| crystal | case | functional | remark | result |
|---|---|---|---|---|
| a-Al2O3 (7.2 OH/nm²) | reaction Ru(tmm)(CO)3 → Ru(tmm)(CO)2* + CO (Ru(tmm)(CO)3 = tricarbonyl(trimethylenemethane)ruthenium) at a full inhibitor layer of acetic acid (bound by AcOH + OH* → C2H3O2* + H2O; 5.4 per nm²), 1.11 nm² supercell, gas pressure 10 Pa | transition-state theory on ωB97M-V//r²SCAN+rVV10 | not checked against measurements; a higher saddle may lie on the way; a surface atom is drawn up, over an unknown barrier; an unconfirmed saddle; one patch of a glass that a learned potential made; the reference layer relaxed to a lower form; the slab has a lower form; with estimated vibrations | common logarithm of the net per-site reaction rate in s⁻¹ at 150 °C, competition from other reactions ignored -28.0; common logarithm of the net per-site reaction rate in s⁻¹ at 250 °C, competition from other reactions ignored -22.7; common logarithm of the net per-site reaction rate in s⁻¹ at 350 °C, competition from other reactions ignored -19.1 |
| Ir(111) with one fcc-bound O atom per four top-layer Ir atoms (2×2 periodicity) | surface Ir atom (bonded to O and 9 Ir, and to W of the adsorbate; 1.1 Å below the adsorbate-free surface's top heavy atom; one of 2 alike) beside reacted W(CO)6 (split into C4O4W (on Ir and O) and 2 × CO (on Ir)), areal coverage of 0.98 per square nanometer | RPBE ΔSCF on r²SCAN+rVV10 geometries | its lab check passed, but had no case like this; other products may be lower | iridium 4f7/2 electron binding energy below the Fermi level after calibration against a single experimental peak 60.72 eV; iridium 4f7/2 core-electron binding energy shift (ΔCEBE) from the same level in the substrate -0.09 eV |
| one adsorbed C atom on an Al(111) substrate | - | r²SCAN+rVV10 | this method missed its lab check on barriers | activation energy for adatom hopping along the easiest direction 0.622 eV |
| amorphous In-Ga-Zn-O (In:Ga:Zn = 3:1:1) | In atom (bonded to 6 O; 3.81 Å from the defect) at an O vacancy holding one H (charge -1; as H on metal; the missing O was bonded to 2 In and 2 Zn; nearest metals Ga at 1.6 Å, In at 1.6 Å, Zn at 2.1 Å, Ga at 3.2 Å and Zn at 3.4 Å) | r²SCAN | such values missed their lab check, which had only other elements; a learned potential made the glass; it may ionize in a larger cell; metals trap two of the electrons, and in HSE06 such forms are almost never as stable as charge +1 | quadrupole coupling constant C_Q of ¹¹⁵In 163 MHz; η (EFG) 0.77 |
| layer of Cl adatoms on the Si-terminated (10-12) surface of NbSi2 | surface cell area 1.53 nm² | r²SCAN+rVV10//rev-vdW-DF2 | not checked against measurements; the surface itself rearranges | ΔE_f per adsorbate at 6.5 nm^-2 vs. Cl2(g), mean -2.36 eV; ΔE_f per adsorbate at 7.8 nm^-2 vs. Cl2(g), mean -2.20 eV; ΔE_f per adsorbate at 9.1 nm^-2 vs. Cl2(g), mean -2.10 eV; ΔE_f per adsorbate at 11.1 nm^-2 vs. Cl2(g), mean -1.92 eV |
| amorphous In-Ga-Zn oxide (In:Ga:Zn = 1:2:1) | O atom (bonded to 2 Ga and 1 Zn at 1.87 to 1.96 Å), defect-free, quenched sample 4 | LAK on r²SCAN geometries | such values missed their lab check; a learned potential made the glass | electric quadrupole coupling constant C_Q of the O-17 nucleus 4.31 MHz |
| an isolated pair of neutral Kr and Ta atoms | lowest electronic state found, relative to the separate atoms | scalar-relativistic ωB97M-V | not checked against measurements; lacks spin-orbit coupling, which matters here | potential energy of interaction with the atoms 1.8 Å apart 9.646 eV; potential energy of interaction with the atoms 2 Å apart 4.449 eV; potential energy of interaction with the atoms 2.2 Å apart 2.067 eV; potential energy of interaction with the atoms 2.4 Å apart 1.003 eV; potential energy of interaction with the atoms 2.6 Å apart 0.527 eV; potential energy of interaction with the atoms 2.8 Å apart 0.296 eV |
| low-density a-InGaZnO4 model with ρ = 5.53 g·cm⁻³ | Zn atom (bonded to 4 O; 3.98 Å from the defect) at an O vacancy holding one H (charge +1; as H on metal; the missing O was bonded to 3 Ga and 1 Zn; nearest metals Ga at 2.1 Å, Zn at 2.2 Å, Ga at 2.4 Å, Ga at 2.5 Å and Ga at 3.1 Å) | r²SCAN | such values missed their lab check; a learned potential made the glass; the structure isn't a minimum in HSE06 | ⁶⁷Zn quadrupolar coupling constant C_Q -27.1 MHz; η (EFG) 0.80 |
| perovskite cell of 8 CaTiO3 units with 1 of its calcium atoms replaced by magnesium | stress-free, space group Pm, pseudocubic axes a ≤ b ≤ c | PBEsol | the same calculation in r2SCAN+rVV10 missed its lab check; the cell is polar, so this may be a frozen ferroelectric's response | soft TO mode frequency for E ∥ a 93 cm-1; frequency of the soft mode polarized along b 71 cm-1; soft phonon frequency for polarization along c 139 cm-1; relative weight of the soft mode in the phonon part of the permittivity (E ∥ a) 0.20; relative contribution of the soft mode to the lattice dielectric constant along b 0.52; fractional soft-mode contribution to ε_ion along c 0.18 |
| elementary step SiClF2* + * → SiClF* + F* on NiSi2(111) with Si termination | - | r²SCAN+rVV10//rev-vdW-DF2 | not checked against measurements | energy of reaction with all species adsorbed separately 0.37 eV |
| amorphous In-Ga-Zn oxide (In:Ga:Zn = 1:1:2) | O atom (bonded to 1 In, 1 Ga and 2 Zn; to 1 In, 1 Ga and 1 Zn without the defect; 3.72 Å from the defect) at an O vacancy holding two H (charge 0; as two H on metals; the missing O was bonded to 2 In and 2 Zn; nearest metals Zn at 2.1 Å, Zn at 2.2 Å, In at 2.2 Å, In at 2.5 Å and Zn at 3.5 Å) | HSE06 on r²SCAN geometries | such values missed their lab check; a learned potential made the glass | electric quadrupole coupling constant C_Q of the O-17 nucleus 1.24 MHz |
| Ni at the Σ3 (112)[1-10] symmetric tilt grain boundary in fcc Cu | one solute atom per 0.63 nm² | PBEsol | only its sign in r2SCAN was checked against measurements | free-surface minus interface segregation energy per solute atom (Rice-Wang, negative = embrittling), with the most stable site on either fracture surface 0.01 eV |
| bridged organosilica glass (SiCOH) with 25% CH2 and 75% O bridges (simulated as Si32C16O48H32) | reaction Si-O + HCl → Si-Cl + H-O of one molecule with one Si-O bond, single site chosen for a low-energy transition state: bond length 1.63 Å, Si under attack with 3 O and 1 C neighbors, departing O with 2 Si neighbors and a bond angle of 130° | transition-state theory on r²SCAN+rVV10 | not checked against measurements; the glass is a bond-switching model; rough, as the saddle's unstable mode wasn't resolved; the attacked bond doesn't fully break; no tunnelling or back reaction | log10(A/s⁻¹) at 25 °C (ZPE term included in A) 11.1; decadic logarithm of the rate coefficient in s⁻¹ for a molecule in the site neighbouring the bond at 400 °C 1.6; log₁₀ of the pseudo-first-order rate constant per bond in s⁻¹, in equilibrium with gas at 1 bar and 400 °C -1.8; log10(A/s⁻¹) at 400 °C (ZPE term included in A) 11.4; decadic logarithm of the rate coefficient in s⁻¹ for a molecule in the site neighbouring the bond at 900 °C 5.9; log₁₀ of the pseudo-first-order rate constant per bond in s⁻¹, in equilibrium with gas at 1 bar and 900 °C 1.3 |
| amorphous In-Ga-Zn-O (In:Ga:Zn = 2:1:1) | O atom (bonded to 2 In, 1 Ga and 1 Zn at 1.84 to 2.21 Å), pristine structure from quench run 4 | LAK on r²SCAN geometries | such values missed their lab check; a learned potential made the glass | electric quadrupole coupling constant C_Q of the O-17 nucleus -2.49 MHz |
| gas-phase reaction Al(OtBu)3 + HF → AlF(OtBu)2 + tBuOH | - | CCSD(T)//PBE0-D3(BJ) | not checked against measurements | ΔH(298 K) of reaction -40.4 kJ mol⁻¹ |
| the gas-phase reaction TiBr4 + SiH4 → TiHBr3 + SiH3Br | - | ωB97M-V//PBE0-D3(BJ) | not checked against measurements | ΔH(298 K) of reaction 80.8 kJ mol⁻¹; Gibbs energy change on reaction at 298 K and 1 bar 70 kJ mol⁻¹; Gibbs energy change on reaction at 500 K and 1 bar 62 kJ mol⁻¹; Gibbs energy change on reaction at 700 K and 1 bar 53 kJ mol⁻¹ |